First-principles data

Formula	Symmetry	System	Theory	Remark	Result
2H-WSe2	P63/mmc	+0.8% uniaxial strain along [1-100]	MACE-MPA-0+D3(BJ) (machine-learned potential)	-	lowest zone-center optical phonon frequency (negative if imaginary) 21.57 cm⁻¹
tetragonal Sn2YKO6	P4/mmm	-	TPSS	doubtful: it includes the strain energy of another functional's geometry	formation enthalpy -2.10 eV atom⁻¹